formula & system & theory & remark & result \\
\hline
NH3(a) → NH2(a) + H(a) on the Mo(110) surface with a preadsorbed bromine density of 3.6 atoms/nm² & surface cell area 1.12 nm² & r²SCAN+rVV10//rev-vdW-DF2 & not checked against measurements & ΔE of reaction with adsorbates at infinite separation -0.86 eV \\
polar orthorhombic (Pca21) Hf0.5Zr0.5O2 with Ge on 6.25% of the cation sites and uncompensated vacancies on 1.56% of the O sites & stress-free, one quasi-random Hf15Zr15Ge2O63 cell & PBEsol & not checked against measurements & cell length a 5.257 angstrom; b-axis lattice constant 5.020 angstrom; c lattice parameter 5.061 angstrom \\
amorphous SiBCN with 8 at.% H (Si28B24N54C8H10 model) & reaction Si-N + HF → Si-F + H-N of one molecule with one Si-N bond, min. found across such bonds & PBE0-D3(BJ) on r²SCAN+rVV10 geometries & the same calculation in r2SCAN+rVV10 missed its lab check on reaction energies; the glass is a bond-switching model; this glass's gap and easiest reactions may be those of defects & ΔE_rxn (vs. free molecule + empty glass, negative = favourable) -2.98 eV \\
step in which adsorbed CH3CN and adsorbed O react to give adsorbed CH2CN and adsorbed OH on Cu(111) & - & harmonic transition-state theory on rev-vdW-DF2 & this method missed its lab check on barriers; a lower minimum lies just before the saddle & log10 of the forward reaction rate per site in s⁻¹ at unit coverages and 200 °C 10.2; log10 of the forward reaction rate per site in s⁻¹ at unit coverages and 300 °C 10.4; log10 of the forward reaction rate per site in s⁻¹ at unit coverages and 400 °C 10.6 \\
intact Ga–O bond near the amorphous HfO2/amorphous InGaZnO4 interface & 1.4 Å into the amorphous InGaZnO4 from interface 1, total charge 0, reaction: among the atoms of Ga-O + H2, a step that breaks Ga-H, Ga-H and O-H and forms Ga-H, Ga-H and O-H & HISS + transition-state theory with a kT/h prefactor & one path at one site in one model; a more direct path may be much lower; not checked against measurements & log10(k_forward [s⁻¹]), ZPE included, at 125 °C 2.4; log10(k_forward [s⁻¹]), ZPE included, at 400 °C 6.9; log10 k_r (s⁻¹, ZPE-corrected, T = 125 °C) -2.7; log10 k_r (s⁻¹, ZPE-corrected, T = 400 °C) 3.9 \\
gas-phase ion-pair formation e⁻ + GaMe2(dmae) → GaMe2⁻ + dmae⁺ (rearranged) + e⁻ & dmae: 2-dimethylaminoethoxo & r²SCAN-D4//ωB97X-D3(BJ) & not checked against measurements & thermochemical onset at 0 K 8.68 eV \\
dissociation of adsorbed CHNC into adsorbed CNC and H on Co(0001) & - & r²SCAN+rVV10//rev-vdW-DF2 & the same calculation in rev-vdW-DF2 missed its lab check & energy barrier for the surface reaction from the adsorbed initial state 0.88 eV \\
the reaction SiHN(CH3)2* → SiN(CH3)2* + H* on Ru/Si-terminated CsCl-type RuSi(110) & - & r²SCAN+rVV10//rev-vdW-DF2 & not checked against measurements & ΔE of reaction with adsorbates at infinite separation -0.03 eV \\